Simulation summary

r2SCAN run on BaFeRuP2 (I-4m2) finished: plasma frequency = 1.25 eV, Fermi velocity vF (rms) = 2.51 ×10⁵ m/s, product of electrical resistivity ρ and carrier mean free path λ = 85.6 ×10⁻¹⁶ Ω m², ωp,min = 1.19 eV, plasma frequency along the direction where it is highest = 1.28 eV, ρλ along the most favorable axis = 75.3 ×10⁻¹⁶ Ω m²